Simulation summary

## BCsNa2O11P2Y2 in Cmcm, orthorhombic
r²SCAN shifted to the HSE06 gap results
photon energy at which the direct absorption coefficient reaches 1 μm⁻¹: 7.56 eV
computed absorption onset energy minus bandgap: 0.82 eV
photon energy at which the direct absorption coefficient reaches 10 μm⁻¹: 7.94 eV
direct absorption coefficient at 589 nm: 0.00 per μm
ideal PCE at 0.5 μm absorber thickness (direct transitions only): 0.0 %

## O8PmPrV2 in I-4m2, tetragonal
r²SCAN shifted to the HSE06 gap results
remark: 4f levels left out
photon energy at which the direct absorption coefficient reaches 1 μm⁻¹: 4.81 eV
computed absorption onset energy minus bandgap: 0.29 eV
photon energy at which the direct absorption coefficient reaches 10 μm⁻¹: 5.23 eV
direct absorption coefficient at 589 nm: 0.00 per μm
ideal PCE at 0.5 μm absorber thickness (direct transitions only): 0.0 %

## H6K2MnO6 in R-3, rhombohedral
r²SCAN+U shifted to the HSE06 gap results
photon energy at which the direct absorption coefficient reaches 1 μm⁻¹: 4.74 eV
computed absorption onset energy minus bandgap: 0.13 eV
photon energy at which the direct absorption coefficient reaches 10 μm⁻¹: 4.86 eV
direct absorption coefficient at 589 nm: 0.00 per μm
ideal PCE at 0.5 μm absorber thickness (direct transitions only): 0.0 %

## C17H14N2O3 in P-1
r²SCAN+rVV10 shifted to the HSE06 gap results
photon energy at which the direct absorption coefficient reaches 1 μm⁻¹: 3.96 eV
computed absorption onset energy minus bandgap: 1.02 eV
photon energy at which the direct absorption coefficient reaches 10 μm⁻¹: 4.01 eV
direct absorption coefficient at 589 nm: 0.00 per μm
ideal PCE at 0.5 μm absorber thickness (direct transitions only): 1.8 %